Calculated properties

* Ti2AlN (P63/mmc), Fe on Ti's site: RPBE on r2SCAN geometries magnetic moment of Fe 2.35 μB
* Ti$_2$N (P4$_2$/mnm), Fe diffusion by exchange with a vacancy, on Ti's site, paired with a vacancy of Ti: DFT-r2SCAN magnetic moment of Fe (in the lowest state) 2.47 μB, relaxation volume (in the lowest state) -6.6 Å³, shortest Fe-N distance (in the lowest state) 2.00 Å
* NbSi$_2$ (P6$_2$22), Fe diffusion by exchange with a vacancy, on Nb's site, paired with a vacancy of Nb: RPBE on r2SCAN geometries magnetic moment of Fe (at the transition state) 0.95 μB
* Pt (Fm$\bar{3}$m), solute element Fe at the (111)-oriented free surface, unreconstructed, with the B step (close-packed, with a triangular microfacet), on the vicinal (332) surface with terraces 12.8 Å wide, one Fe per 8.3 Å of step, with Fe in place of a step-edge Pt atom: RPBE on rescaled PBEsol geometries magnetic moment of Fe 3.4 μB